K<sub>3</sub>NaBe<sub>2</sub>F<sub>8</sub> (potassium sodium beryllium fluoride) (P-3m1, no. 164) by r²SCAN => E<sub>f</sub> -3.31 eV atom⁻¹